Simulation summary

Within r2SCAN, a free-standing 1.81 nm thick (112) film of NbAs (space group I41md) (16 atomic layers, unlike faces with the top one Nb-terminated, 300 K, current along [1-10], by projection on atomic spheres) (remark: magnetic here, unlike the bulk, perhaps spuriously; functionals differ widely on its moments; another spin state competes; the density wasn't fully converged) is found to have a share of the ballistic conductance (layer 13 from the top, Nb) of 8.0 %, a share of the ballistic conductance (layer 14 from the top, As) of 1.3 %, a share of the ballistic conductance (layer 15 from the top, Nb) of 28.3 % and a share of the ballistic conductance (layer 16 from the top, As) of 2.2 %.
Within r2SCAN, an unsupported Ø 1.27 nm nanowire with [110] axial orientation, made of tantalum carbide (space group No. 225) (36 atoms per unit cell, composition Ta18C18, T = 300 K, transport along the wire axis, projected onto atomic spheres) (remark: magnetic here, unlike the bulk, perhaps spuriously; functionals differ widely on its moments; its moments gain little, and may vanish with more k-points) is found to have a share of the ballistic conductance (on the undercoordinated atoms) of 60.0 %.
Within r2SCAN, a substrate-free layer, 1.43 nm thick, parallel to the (11-20) plane of Cu2Al3 (space group No. 164) (7-layer slab at 300 K, current in the [0001] direction, from site projections within atomic spheres) is found to have a share of the ballistic conductance (layer 1 from the top, Al/Cu) of 13.5 %, a share of the ballistic conductance (layer 2 from the top, Al/Cu) of 13.0 %, a share of the ballistic conductance (layer 3 from the top, Al/Cu) of 15.6 % and a share of the ballistic conductance (layer 4 from the top, Al/Cu) of 15.8 %.
Within r2SCAN, a free-standing 0.74 nm diameter [111] nanowire of Mo3Al (space group Pm-3n) (24 atoms per repeat, as Al6Mo18, 300 K, current along the wire, by projection on atomic spheres) (remark: magnetic here, unlike the bulk, perhaps spuriously; functionals differ widely on its moments; another spin state competes; another spin state is nearly tied, and may conduct very differently) is found to have a share of the ballistic conductance (on the undercoordinated atoms) of 89.0 %.
A substrate-free layer, 0.84 nm thick, parallel to the (10-10) plane of molybdenum phosphide (space group No. 187) ([0001] transport at 300 K, asymmetrically terminated film of 6 atomic planes, P-terminated top side decorated with ordered O adatoms at an areal density of 9.7 nm⁻², using atomic-sphere projection weights) was studied in r2SCAN, where its share of the ballistic conductance (layer 6 from the top, Mo) equals 56.6 %.
A substrate-free layer, 3.96 nm thick, parallel to the (0001) plane of cobalt (space group No. 194) (20-layer slab at 300 K, current in the [11-20] direction, from site projections within atomic spheres) was studied in PBEsol, where its share of the ballistic conductance (layer 1 from the top) equals 5.6 %, its share of the ballistic conductance (layer 2 from the top) equals 4.3 %, its share of the ballistic conductance (layer 3 from the top) equals 5.5 %, its share of the ballistic conductance (layer 4 from the top) equals 4.7 %, its share of the ballistic conductance (layer 5 from the top) equals 5.0 % and its share of the ballistic conductance (layer 6 from the top) equals 4.8 %.